Calculated properties

compound; symmetry; system; theory; result
Sc2InGa2N5; C2/m; (001) surface, 9.9 Å film; DFT-HSE06; ionisation energy 5.87 eV
cubic titanium disulfide; -; tantalum atom occupying a titanium lattice site (Ta_Ti), substitution level 1/16; DFT-r2SCAN; "a-axis length 9.823 Å; average nearest-neighbor distance at the 6-coordinate dopant site 2.443 Å; change in cell volume per atom 0.245 %"
TaVRuAl; F-43m; -; PET-OMat-S (machine-learned potential); bulk elastic modulus 192 GPa
Sb2S2Te; R3m; sheet, 2 layers; PBEsol+D3(BJ)-ATM; electron band mass 0.13 m_e
Hf3Ru4Al intermetallic; R-3m; tungsten atom occupying a hafnium lattice site (W_Hf) (14-fold site), substitution level 1/12; PET-MAD-S 1.6 (machine-learned potential); ΔE_sub 1.62 eV
Al2Se2Te; I4_1md; sulfur atom occupying a tellurium lattice site (S_Te), substitution level 1/8; DFT-HSE06; "a-axis length 7.275 Å; unit-cell parameter c 10.89 Å; average nearest-neighbor distance at the 2-coordinate dopant site 2.213 Å; change in cell volume per atom -0.678 %"
Sc4ZnC2Bi; P-6m2; -; WC; DOS within ~0.4 eV of EF 0.599 states/eV per atom
niobium cobalt germanide NbCoGe; Pnma; (001) slab, 14.2 Å thick film; DFT-r2SCAN; DOS within ~0.2 eV of EF 0.736 states/eV per atom